ruthenium (0001) bearing a complete H adlayer in the fcc positions, surface Ru atom (bonded to 2 H and 9 Ru, and to Mo of the adsorbate; 0.7 Å above the adsorbate-free surface's top heavy atom) beside reacted Mo(NMe2)4 (turned into C8H25MoN4 (with H from the slab, on Ru)), adsorbed at a surface density of 0.99 × 10¹⁴ per cm²
functional: r²SCAN+rVV10
remark: other products may be lower
shortest bond length Ru-H: 1.81 Å
longest bond length Ru-H: 1.82 Å
shortest bond length Ru-Ru: 2.70 Å
longest bond length Ru-Ru: 3.25 Å
bond length Ru-Mo (to the adsorbate): 2.31 Å